DFT results

PET-OMat, harmonic, on a structure that the potential relaxed and DFT didn't predicts that TaTiH3 (space group P4/nmm, tetragonal) (element: H) has a single-axis rms vibrational amplitude of hydrogen at 298 K with a machine learning interatomic potential of 0.138 Å.